Calculated properties

Task: estimate the Boltzmann equation in r2SCAN+U+rVV10 result for BeCo$_{2}$O$_{4}$ [No. 227] (temperature: 300).
Answer: orientation-averaged phonon thermal conductivity at 300 K calculated with vdW-corrected r²SCAN+U 88.8 W/m-K, lowest directional κ$_{L}$ at 300 K (r2SCAN+U, phonon BTE) 88.83 W/m-K, κ$_{lat}$ anisotropy ratio (max/min) at 300 K from BTE calculations using r2SCAN with a Hubbard U correction 1.00, mean relative phonon linewidth at 300 K (BTE, r2SCAN+U) 0.20 % and coherence fraction κ$_{C}$/κ$_{L}$ at 300 K (r2SCAN+U, BTE) 0.00 %

Q: What does DFT-HSE06 give for LiBaP [No. 194]?
A: The minimum direct CB1–CB2 splitting near the CBM (HSE06, up to 5 eV) is 0.27 eV and the HSE06 limited electron DOS mass is 0.48 mₑ.